DFT results

Ni3Bi4 (space group C2/m) by DFT-r2SCAN => minimum nickel–bismuth bond distance d_min 2.64 angstrom, closest Ni–Ni contact distance 2.65 angstrom
Na3CdIn3Cl8 (space group R-3m, rhombohedral) by r2SCAN+rVV10 => effective mass of conduction electrons within the a–b plane 0.57 m_0, effective mass of electrons along the crystallographic c axis 0.74 m_0
Tb7RhI12 (space group R-3, rhombohedral) by r2SCAN+rVV10 shifted to the HSE06 gap (remark: 4f levels left out) => calculated blueshift of the absorption onset from the bandgap 0.05 eV, direct absorption onset at α = 10 μm⁻¹ 0.91 eV, direct contribution to the absorption coefficient at 589 nm 8.2 per μm, ideal solar cell efficiency for a 0.5 μm thick absorber with direct absorption only 11.7 %
YPd7P2 (space group I4/mmm, tetragonal) by DFT-r2SCAN => mean atoms-in-molecules (AIM) charge on Y 1.75 e, mean atoms-in-molecules (AIM) charge on Pd -0.25 e, mean atoms-in-molecules (AIM) charge on P 0.00 e
Zr2Pd2Ga3 (space group C2/m) by DFT-r2SCAN => 4p orbital population per Ga atom (occupied states) 2.3, centroid of the occupied Ga 4p PDOS (EF = 0) -3.50 eV
K2Ti(BO3)2 (space group R-3m, rhombohedral) by DFT-HSE06 => calculated minimum direct band gap 3.61 eV, calculated electronic band gap Eg with SOC included 3.61 eV
BaAgAlSn2 (space group I-4m2, tetragonal) by DFT-r2SCAN => density of states at the Fermi level with spin-orbit coupling 0.22 per eV per atom
Cs2NaAsCl6 (space group Fm-3m, cubic) by r2SCAN + spin-orbit coupling => valence-band spin splitting 0.00 meV, valence-band spin-splitting coefficient α 0.00 eV Å, spin splitting of the conduction band 0.00 meV, k-linear conduction-band spin-splitting coefficient 0.00 eV Å
Ti5Nb2Mo5 (space group C2/m, monoclinic) by DFT-r2SCAN => minimum titanium–molybdenum bond distance d_min 2.67 angstrom, minimum niobium–molybdenum bond distance d_min 2.69 angstrom
Pt4InB (space group C2/c, monoclinic) by DFT-r2SCAN => intraband plasma frequency 5.06 eV, vF,rms 6.59 ×10⁵ m/s, ρ0λ product 13.3 ×10⁻¹⁶ Ω m², plasma frequency along the direction where it is lowest 4.85 eV, max. plasma freq. 5.33 eV, ρλ product along the best axis 12.2 ×10⁻¹⁶ Ω m²
Ba2MnPuS5 (space group Cmc21) by r2SCAN+rVV10 => occupied Pu 5f band center relative to the valence band maximum -1.49 eV, 3p orbital population per S atom (occupied states) 4.9, occupied S 3p band center relative to the valence band maximum -2.15 eV
Ag3Bi2SnSe6 (space group C2/m, monoclinic) by DFT-r2SCAN => reflectance at a wavelength of 450 nm 58 %, reflectance at a wavelength of 550 nm 54 %, reflectance at a wavelength of 633 nm 48 %, reflectance at a wavelength of 650 nm 47 %